DFT results

Cu2MgSr (R-3m) by MACE-MPA-0 (machine-learned potential) → lowest zone-center optical phonon frequency (negative if imaginary) 77.56 1/cm
Fe2CrCSn (P4/mmm), under uniaxial strain of -1.5% in the [001] direction by DFT (PBEsol) → calculated band gap Eg 0.00 eV
LiSnAs (P63mc) by r2SCAN meta-GGA → volume 22.9 Å^3/atom
CuSiP2 (P-4m2) by revTPSS → ΔEf -0.09 eV per atom